Calculated properties

* intermetallic UNi$_{4}$Zn in F$\bar{4}$3m, point defect $\mathrm{V_{Ni}}^{×}$, periodic cell with 24 atoms: HSE DOS near E$_{F}$ (about ±0.4 eV) 0.641 states/eV per atom
* TlCoB2O6 in R-3: DD-PBE0 calculated largest gap near E$_{F}$ 3.521 eV, calculated gap between the highest occupied and lowest unoccupied levels 3.521 eV
* intermetallic Ti$_{5}$In$_{6}$ in C2/m, vanadium substituting for titanium (site 2 of 3), 1/15 substitution: PET-OMat-S (machine-learned potential) energy of substitution 0.64 eV
* intermetallic Au$_{4}$CuInSn$_{6}$ in P1, point defect $\mathrm{V_{Sn}}^{×}$ (next to 4 Au and 2 Cu), pure-element reservoirs, 24-atom supercell: r2SCAN+SOC (remark: doubtful: it includes the strain energy of another functional's geometry) E$_{f}$ 1.28 eV
* intermetallic Co$_{2}$Ga$_{3}$ in P$\bar{3}$m1: MACE-MPA-0 (machine-learned potential) heat of formation -0.27 eV/atom
* Mg$_{3}$BN$_{3}$ (magnesium boronitride) in P6$_{3}$/m, (0001) face, 11.2-Å-thick slab: WC VBM depth below vacuum 4.88 eV
* PtAl4Si in R-3m: HSE DOS near E$_{F}$ (about ±0.4 eV) 0.285 states/eV per atom
* yttrium nickel germanide Y$_{2}$NiGe in P2$_{1}$/m, (0 1 0) face, 6.1-Å-thick slab: r²SCAN calculated E$_{gap}$ 0.00 eV
* Zn$_{2}$SeTe in P3m1, point defect $\mathrm{Ga_{Zn}}$ (next to 1 Se and 3 Te), 1/18 substitution: r2SCAN+D4 (remark: doubtful) energy of substitution 1.37 eV
* ZrNi$_{3}$Ge$_{2}$Si$_{2}$ in Pm, point defect $\mathrm{Ni_{Zr}}^{×}$, pure-element reservoirs, 32-atom supercell: LDA (remark: doubtful: it includes the strain energy of another functional's geometry) E$_{f}$ 1.83 eV
* CaNiN (calcium nickel nitride) in P4$_{2}$/mmc: vdW-DF-cx DOS near E$_{F}$ (about ±0.4 eV) 0.472 states/eV per atom
* Ti$_{2}$C (dititanium carbide) in I4$_{1}$/amd: r²SCAN unit cell dimension a 6.098 angstrom, cell length c 8.612 angstrom
* rubidium potassium technetium oxide Rb$_{2}$KTcO$_{4}$ in I$\bar{4}$: r²SCAN average volume per atom 20.1 A^3/atom
* full-Heusler ScAu$_{2}$Al, (1 1 0) face, 11.5-Å-thick slab: LDA DOS near E$_{F}$ (about ±0.2 eV) 0.515 states/eV per atom
* intermetallic FePtCu in Imm2, point defect $\mathrm{V_{Pt}}^{×}$, periodic cell with 27 atoms: r²SCAN average displacement of first-nearest-neighbor atoms away from the defect site -0.053 angstrom, largest displacement of a host atom 0.072 angstrom
* SrLu$_{2}$O$_{4}$ (strontium lutetium oxide) in I4$_{1}$/amd, point defect $\mathrm{N_{O}}$, 1/16 substitution: HSE calculated gap between the highest occupied and lowest unoccupied levels 2.324 eV, net spin magnetization integrated over the cell 1 μB, largest local magnetic moment (spin contribution) 0.561 μB
* tantalum niobium molybdenum silicide TaNb$_{2}$Mo$_{2}$Si$_{10}$ in Fmmm: MACE-MPA-0 (machine-learned potential) lowest zone-center optical phonon frequency (negative if imaginary) 96.29 1/cm
* Zr2InAl in P4/mmm, (110) surface, 4.3 Å film: r²SCAN surface energy σ 1.49 J/m^2
* intermetallic Ir$_{4}$Rh$_{5}$Ni in P4/mmm, (1 1 0) face, 7.6-Å-thick slab: optPBE-vdW net spin moment 0.00 μ_B/atom
* intermetallic Mn$_{3}$Fe$_{2}$Co, thin (010)-oriented layer, film thickness ~8 Å, plane indexed on the ordered lattice, Pt replacing the outermost Mn atoms: GGA-PBEsol (remark: doubtful: the cells may be in different spin or electronic states, so their differences needn't come from the stated change) net spin moment 1.40 μ_B/atom
* In$_{5}$P$_{2}$As$_{3}$ in C2, (1 0 0) face, 9.5-Å-thick slab: GGA-PBEsol surface energy σ 0.79 J/m^2
* Mg$_{2}$Zn$_{3}$S$_{4}$Se in I$\bar{4}$m2: optPBE-vdW (remark: doubtful: it includes the strain energy of another functional's geometry) heat of formation -1.14 eV/atom
* GeSe$_{2}$ (germanium(IV) selenide) in I$\bar{4}$2d, point defect $\mathrm{Nb_{Ge}}$, 1/10 substitution: LDA net spin magnetization integrated over the cell 1 μB, largest local magnetic moment (spin contribution) 0.450 μB
* KClF2 in R-3m: GGA-PBEsol (remark: without LO-TO splitting) ω$_{max}$(Γ) 462 1/cm
* Al$_{5}$Ga$_{3}$Ge$_{4}$O$_{20}$ in P1: GGA-PBEsol average volume per atom 11.8 A^3/atom
* Ni3Sn-type Ti$_{3}$In, point defect $\mathrm{Sc_{Ti}}$, 1/18 substitution: PET-OMat-S (machine-learned potential) energy of substitution 0.11 eV
* intermetallic PtAgBi$_{2}$ in P$\bar{3}$m1: r2SCAN+SOC DOS near E$_{F}$ (about ±0.2 eV) 0.399 states/eV per atom, Fermi-surface average of v$_{F}$ 6.108 10⁵ m/s
* intermetallic NbVMn$_{2}$ in P4/mmm, (1 1 0) face, 6.2-Å-thick slab: GGA-PBEsol (remark: doubtful) average distance from each atom to its closest neighbor 2.454 angstrom, extent of the slab's atomic coordinates along the surface normal 4.485 angstrom, shortest interatomic contact 2.393 angstrom
* zirconium tungsten oxide ZrW$_{4}$O$_{12}$ in I4/mmm, point defect $\mathrm{Ta_{W}}$, 1/8 substitution: vdW-DF2 DOS near E$_{F}$ (about ±0.4 eV) 0.314 states/eV per atom
* Zn$_{3}$Ga$_{2}$Ge$_{3}$N$_{8}$ in P$\bar{4}$, point defect $\mathrm{V_{Ge}}^{×}$ (site 2 of 2), periodic cell with 32 atoms: HSE calculated gap between the highest occupied and lowest unoccupied levels 0.587 eV, net spin magnetization integrated over the cell 4 μB, largest local magnetic moment (spin contribution) 0.645 μB
* intermetallic Ti$_{3}$Ru$_{4}$Al in I4/mmm, (1 0 0) face, 4.3-Å-thick slab: HSE DOS near E$_{F}$ (about ±0.2 eV) 0.627 states/eV per atom
* palladium nickel phosphide PdNiP in P4/nmm: LDA (remark: doubtful: it includes the strain energy of another functional's geometry) heat of formation -0.53 eV/atom